Simulation summary

| Crystal | System | Functional | Remark | ⁵³Cr quadrupole coupling constant [MHz] |
|---|---|---|---|---|
| diamond-cubic Ge | substitutional chromium (Cr_Ge), at the measured lattice, charge -1, spin 3/2, about C3v symmetry, nucleus: Cr with 4 Ge at 2.45 to 2.46 Å, part of the defect and with the most spin | DD-PBE0 on HSE06 geometries | not checked against measurements; may be spin-contaminated; sensitive to the k-mesh; rough, as it's sensitive to the k-mesh | 24.1 |